Computed values

Formula; Symmetry; Case; Theory; Remark; Result
amorphous oxide of In and Zn in the atomic ratio 5:1; -; "O atom (bonded to 3 In; 2.26 Å from the defect) at interstitial H (charge -1; as a hydroxyl; nearest metals In at 2.4 Å, In at 2.7 Å, In at 2.7 Å, In at 2.7 Å and In at 2.8 Å)"; HSE06 on r²SCAN geometries; "such values missed their lab check; a learned potential made the glass; it may ionize in a larger cell; metals trap two of the electrons, and in HSE06 such forms are almost never as stable as charge +1; the sign means little, as η is near 1"; oxygen-17 quadrupolar coupling C_Q 2.92 MHz
Ta(CH3)3Cl2* + AlCl2* -> Ta(CH3)3Cl* + AlCl3* on Al-terminated Al3Ta (110); -; -; harmonic transition-state theory on RPBE//rev-vdW-DF2; "an adsorbed state has a lower form, perhaps behind a barrier; the barrier may be too low, as DFT didn't follow the whole path; no saddle, as the path falls straight to the products"; "common logarithm of the rate constant of the forward reaction in s⁻¹ per site, at 200 °C and unit coverages 3.5; common logarithm of the rate constant of the forward reaction in s⁻¹ per site, at 300 °C and unit coverages 4.7; common logarithm of the rate constant of the forward reaction in s⁻¹ per site, at 400 °C and unit coverages 5.5"
amorphous SiCN:H dielectric whose H atomic fraction is 39% (represented by Si36N22C28H54); -; reaction Si-CH3 + CH3OH → Si-OCH3 + CH4 of one molecule with one Si-CH3 bond, at one 1.86 Å bond picked for a low product, with the attacked Si bonded to 1 H, 2 N and 1 C, and the leaving C to 3 H and 1 Si at angles of 105°, 107° and 120° to the bond, with the molecule beside it, before it reacts; r²SCAN+rVV10; the glass is a bond-switching model; "internuclear distance r between the attacked silicon and the leaving carbon 1.85 angstrom; internuclear distance r between the attacked silicon and the oxygen of the attacking molecule 4.42 angstrom; r(O_mol···H_transferred) 0.98 angstrom; C(leaving)–H(transferred) distance 3.34 angstrom"
gas-phase reaction BHBr2 → BHBr + Br; -; -; a collision-limit estimate on ωB97M(2)//PBE0-D3(BJ); not checked against measurements; "log10 of an upper bound on the high-pressure rate constant in s⁻¹ at 200 °C -30.8; log10 of an upper bound on the high-pressure rate constant in s⁻¹ at 300 °C -22.5; log10 of an upper bound on the high-pressure rate constant in s⁻¹ at 400 °C -16.7"
solid Ga(C7H13N)Cl2H (C7H13N has SMILES C1CN2CCC1CC2); -; molecular crystal, space group Pbcm, 4 formula units per primitive cell; rev-vdW-DF2; -; "calculated density 1.691 g/cm3; min(a, b, c) 5.857 angstrom; length of the second-longest crystallographic axis 10.725 angstrom; lattice constant along the longest cell axis 15.809 angstrom; lowest optic mode frequency at the Brillouin-zone centre 12 1/cm"
cubic Sc2O3; Ia-3; interstitial P; r²SCAN with HSE06 band edges; "a lower state may be missing; an unsure finite-size correction; the host's gap may be too narrow"; "E(5+/3+) - E_VBM 2.23 eV; E_CBM - E(5+/3+) 3.46 eV; E(3+/+) - E_VBM 3.41 eV; E_CBM - E(3+/+) 2.28 eV"
CH3CNHCH_ads on rhodium (111); -; -; RPBE//rev-vdW-DF2; the same calculation in rev-vdW-DF2 missed its lab check; formation energy (gas-phase references: CH4, NH3, H2) 3.94 eV
bare Ru(0001); -; "tetrakis(dimethylamido)titanium adsorbed on a full inhibitor layer of aniline (bound by aniline → C6H6N* + ½ H2; 1.9 per nm²), 1.57 nm² cell"; transition-state theory on rev-vdW-DF2//r²SCAN+rVV10; "not checked against measurements; with estimated vibrations"; "Arrhenius activation energy of molecular desorption at 250 °C 0.70 eV; lg(k_des/s⁻¹), molecular desorption, T = 150 °C 10.5; lg(k_des/s⁻¹), molecular desorption, T = 250 °C 12.1"
elementary reaction Si3H8* → SiH3SiHSiH3* + H* on the Si-terminated (111) surface of C54-phase TiSi2 at a preadsorbed Cl coverage of 10.3 nm⁻²; -; 1.36 nm² cell; rev-vdW-DF2; "the layer has a lower arrangement that the search missed; the surface itself rearranges; counts from the reactant's rearranged layer; the top may be too high, as its layer is in a higher form than the reactant's; may include a further rebuilding of the surface"; "Si-H separation at the saddle point for the dissociating bond 1.77 angstrom; TS imaginary mode frequency with a frozen slab (absolute value) 498 1/cm; total net Bader charge of the adsorbed species in the TS geometry -0.06 e; ZPE(TS) − ZPE(reactant state) -0.06 eV"
alpha-aluminum(III) oxide; -; sodium interstitial, charge +1, no free-carrier scattering, 1e20 defects/cm³; HSE06 (partly with r²SCAN force constants) + T-matrix and Boltzmann transport; "the same calculation in r2SCAN missed its lab check on dopants that give free carriers; the defect's scattering is probably a little low"; "lattice thermal conductivity perpendicular to the c axis at room temperature 31.9 W m⁻¹ K⁻¹; c-axis lattice thermal conductivity κL at room temperature 33.2 W m⁻¹ K⁻¹"
bare (111)-oriented copper surface; -; ordered monolayer of the alkyne C20H38 (R-C≡CH → RCC* + ½ H2, R = octadecyl); rev-vdW-DF2; "not checked against measurements; a small difference, which magnifies errors"; "energy change per molecule added on taking the packing density from 3.64 to 4.55 per nm² (negative if energy is released) -2.0 eV; energy change per molecule added on taking the packing density from 4.55 to 5.21 per nm² (negative if energy is released) -2.1 eV"
the gas-phase dissociation (CH2SiH3)2 → SiH3CHCH2SiH3 + H; -; parent molecule: 1,4-disilabutane; r²SCAN-D4//ωB97X-D3(BJ); not checked against measurements; D_0 3.79 eV
bare (110)-oriented molybdenum surface; -; "surface Mo atom (bonded to 10 Mo; level with the surface's top heavy atom; one of 16 alike)"; PBEsol ΔSCF on r²SCAN+rVV10 geometries; -; "EB(Mo 3d5/2) (EF = 0, calibrated to one experimental line) 227.69 eV; Mo 3d5/2 chemical shift referenced to the substrate's own Mo 3d5/2 line -0.21 eV"
AlN (wurtzite), Ca content 8.33% and Hf content 8.33% of cation sites; -; (0001) film at -1% biaxial strain, one quasi-random Al40Ca4Hf4N48 cell, single domain; LDA; the same calculation in r2SCAN+rVV10 missed its lab check; effective piezoelectric coefficient d33,f of a clamped film along the film normal 5.47 pm/V
gas-phase reaction Al(tBu)3 + HF → Al(tBu)2F + isobutane; -; -; transition-state theory on ωB97M(2)//PBE0-D3(BJ); "not checked against measurements; the reactants first form a complex; the barrier from the reactants' complex may be much higher"; "log10 of the pseudo-first-order rate constant in s⁻¹ at 100 Pa of co-reactant and 200 °C 5.2; log10 of the pseudo-first-order rate constant in s⁻¹ at 100 Pa of co-reactant and 300 °C 4.8; log10 of the pseudo-first-order rate constant in s⁻¹ at 100 Pa of co-reactant and 400 °C 4.5"
alpha-quartz silicon(IV) oxide; -; nitrogen incorporated on the oxygen sublattice, charge 0, spin 1/2, about C1 symmetry, nucleus: O with 2 Si at 1.61 Å, 2.69 Å from the atom with the most spin, the higher in isotropic coupling's size of 2 such; HSE; -; "¹⁷O isotropic hyperfine coupling constant -3.27 MHz; b(¹⁷O) in A∥ = a + 2b -6.21 MHz; oxygen-17 quadrupole coupling constant (QCC) -5.29 MHz; asymmetry parameter of the electric-field-gradient (EFG) tensor 0.33; atomic spin population (Voronoi partitioning) 0.032 electrons; PAW-sphere s spin population of the atom 0.001 electrons"
c-elemental silicon; -; manganese on a lattice site, neutral, 3 unpaired electrons; r²SCAN; "rough, as its electronic state depends on the k-points; sensitive to a small gap between the defect's levels"; "on-site force constant of Mn along the softest direction 8.0 eV/Å²; middle eigenvalue of the on-site force-constant matrix of Mn 8.1 eV/Å²; maximum principal value of the onsite force-constant tensor Φii of the manganese atom 11.5 eV/Å²"
anatase titanium(IV) oxide; -; fluorine interstitial; DD-RSH-CAM; "a lower state may be missing; the guest may have taken a host atom's site; this method missed its lab check"; "E(2+/+) - E_VBM 1.66 eV; E_CBM - E(2+/+) 3.00 eV; E(+/−) - E_VBM 3.11 eV; E_CBM - E(+/−) 1.55 eV"
MgCp2 adsorbed on bare monoclinic HfO2(-111); -; coverage 0.76 per nm², intact; HSE06-D3//r²SCAN+rVV10; "not checked against measurements; partly dissociated, with a bond stretched by over 18%"; Ead (negative values indicate attraction to the surface) -2.43 eV
a-InGaZnO4 (low density, 5.24 g/cc); -; "In atom (with a share of the trapped electrons; neighbours O at 2.11, 2.20 and 2.37 Å; nearest metal Zn at 2.81 Å; 2.67 Å from the defect) at an O vacancy holding one H (charge -1; as H on metal; the missing O was bonded to 1 In, 1 Ga and 1 Zn; nearest metals Zn at 1.6 Å, Ga at 2.1 Å, In at 2.7 Å, In at 3.6 Å and In at 3.7 Å)"; HSE06 on r²SCAN geometries; "such values missed their lab check, which had only other elements; a learned potential made the glass; metals trap two of the electrons, and in HSE06 such forms are almost never as stable as charge +1; includes a lasting rearrangement of the glass"; "¹¹⁵In quadrupolar coupling constant C_Q -358 MHz; EFG tensor asymmetry 0.65"
hydrogen at the coincidence-lattice interface of iridium (111) with the titanium-terminated (111) face of TiN; -; one solute atom per 1.02 nm², matched at 16:13 surface cells, rotated by 13.9°, TiN strained by 0.8% and 0.8%; r²SCAN; "this method missed its lab check; an idealized interface, with no sites tried inside the TiN; the conductor would break within itself first"; "Δ(2γ_int) per solute atom in the Rice-Wang model, solute on the Ir fracture surface (negative = embrittling) -0.83 eV; Δ(2γ_int), solute on the Ir fracture surface -0.13 J/m²"
gas-phase reaction Ti(N(CH3)2)3Cp → Ti(CH3NCH2)(N(CH3)2)Cp + HN(CH3)2; -; -; PBE0-D3(BJ); not checked against measurements; "ΔH_rxn at 298 K 150.9 kJ mol⁻¹; ΔrS at 298 K, 1 bar 173 J/(mol K)"
zinc monoxide; P63mc; IDB*-type inversion domain boundary on the (11-20) plane; r²SCAN; -; dilatation normal to the fault plane 0.075 angstrom
amorphous Si3N4; -; reaction Si-N + H2S → Si-SH + H-N of one molecule with one Si-N bond, at one 1.65 Å bond picked as typical, with the attacked Si bonded to 4 N, and the leaving N to 2 Si at an angle of 129° to the bond; r²SCAN on r²SCAN+rVV10 geometries; "barely checked against measurements; a learned potential made the glass; other bonds change too; probably about 0.2 eV too low, to judge by coupled cluster on molecules; the highest of 2 saddles; the attacked bond doesn't fully break; the search may have missed a lower form"; "transition-state energy relative to the gas-phase molecule and pristine glass 5.14 eV; activation energy relative to the molecule's lowest-energy state next to the bond 0.70 eV"
bilayer of GaSe-type In2SSe (S-In-In-Se from the bottom) on InSe in AbbA CaaC stacking; -; sites lettered from the bottom, anions in capitals, strained to a common lattice; optB86b-vdW; "not checked against measurements; sensitive to the choice of valence shells"; "relative energy with respect to AbbA BccB stacking 1.92 meV per unit cell; spacing of the atomic planes bounding the van der Waals gap 2.969 angstrom"
bare RuAl (110) substrate; -; "C atom (in C8H24N4Ta; bonded to 3 H and N; one of 8 alike) of reacted Ta(NMe2)5 (split into C8H24N4Ta (on Al and Ru), C2H5N (on Al and Ru) and H (on Ru)), coverage 1.00 per nm²"; PBEsol ΔSCF on r²SCAN+rVV10 geometries; "its lab check passed, but had no case like this; other products may be lower"; EB(C 1s) (EF = 0, calibrated to one experimental line) 285.43 eV
amorphous In-Ga-Zn oxide (In:Ga:Zn = 1:3:6); -; "O atom (bonded to 2 Ga and 1 Zn; to 3 Ga and 1 Zn without the defect; 2.46 Å from the defect) at an O vacancy holding one H (charge -1; as H on metal; the missing O was bonded to 2 Ga and 1 Zn; nearest metals Ga at 1.8 Å, Zn at 2.0 Å, Ga at 2.4 Å, Zn at 2.5 Å and Zn at 3.1 Å)"; r²SCAN; "such values missed their lab check; a learned potential made the glass; it may ionize in a larger cell; metals trap two of the electrons, and in HSE06 such forms are almost never as stable as charge +1; the sign means little, as η is near 1"; "oxygen-17 quadrupolar coupling C_Q 2.85 MHz; EFG tensor asymmetry 1"
a free-standing (001) film of 6 cation layers cut from polar orthorhombic (Pca21) ZrO2; -; polar axis c, with 4 H2O taken up on each face per 27 Å² cell, faces named by its polarization as cut; r²SCAN+rVV10; "not checked against measurements; the film left that phase as it relaxed, and what it became depends on the search"; "⟨dM–O⟩ for μ_3-O at the positive polar surface 2.10 angstrom; mean Bader charge of 3-coordinate oxygen at the positively polarised face -1.30 e; d_avg(OH–cation) for 2-fold coordination at the positive polar surface 2.20 angstrom; mean Bader charge on OH bonded to 2 cations at the positive polar face -0.70 e; mean Bader charge of H2O bound to no cations (at the polarization's positive face) 0.00 e"
non-polar orthorhombic (Pbcn) HfO2 with La on 3.12% of the cation sites, Sc on 3.12% of the cation sites and compensating vacancies on 1.56% of the O sites; -; stress-free, one quasi-random Hf30LaScO63 cell; r²SCAN+rVV10; -; "O effective coordination number 2.9; mean bond length around O 2.083 angstrom"
gas-phase ion-pair formation e⁻ + GaMe(NH2) → Ga(NH2)⁺ + CH3⁻ + e⁻; -; -; r²SCAN-D4//ωB97X-D3(BJ); not checked against measurements; thermochemical threshold at 0 K 9.76 eV
Ga2O3 in the amorphous phase; -; Ga atom (bonded to 5 O at 1.87 to 1.99 Å), defect-free, quenched sample 2; HSE06 on r²SCAN geometries; "such values missed their lab check; a learned potential made the glass"; ⁷¹Ga quadrupole coupling constant (C_Q) -7.8 MHz
gas-phase reaction TaF4(OH) → TaF4 + OH; -; -; a collision-limit estimate on ωB97M(2)//PBE0-D3(BJ); not checked against measurements; "log10 of an upper bound on the high-pressure rate constant in s⁻¹ at 200 °C -35.6; log10 of an upper bound on the high-pressure rate constant in s⁻¹ at 300 °C -26.3; log10 of an upper bound on the high-pressure rate constant in s⁻¹ at 400 °C -19.8"